DFT results

α-cristobalite SiO2(101) with 4.9 Q³ silanols/nm², O atom (in a molecule with no bond to the surface; bonded to S; accepting 2 H bonds from O) of intact adsorbed MeSO3H, surface concentration Γ = 0.61 nm⁻² / r2SCAN ΔSCF on r2SCAN+rVV10 geometries (remark: its lab check passed, but had no case like this) / core-level O 1s binding energy (from the vacuum level of the adsorbate-free surface, calibrated to one measured line) 537.99 eV / core-level O 1s binding-energy shift (relative to the substrate's own line) 0.02 eV / initial-state part of the O 1s shift (relative to the substrate's own line) 0.01 eV / final-state (screening) part of the O 1s shift (relative to the substrate's own line) 0.01 eV
amorphous Al2O3 with 7.2 OH groups/nm², surface O atom (bonded to 2 Al; 4.8 Å below the adsorbate-free surface's top heavy atom) beside reacted Mo(NMe2)4 (turned into C8H25MoN4 (with H from the slab, on O)), surface concentration Γ = 0.90 nm⁻² / r2SCAN ΔSCF on r2SCAN+rVV10 geometries (remark: its lab check passed, but had no case like this; one small patch, and a learned potential made the glass; the surface is metastable, as it has a lower form; other products may be lower) / core-level O 1s binding energy (from the vacuum level of the adsorbate-free surface, calibrated to one measured line) 534.75 eV / core-level O 1s binding-energy shift (relative to the substrate's own line) -1.28 eV / initial-state part of the O 1s shift (relative to the substrate's own line) -1.16 eV / final-state (screening) part of the O 1s shift (relative to the substrate's own line) -0.12 eV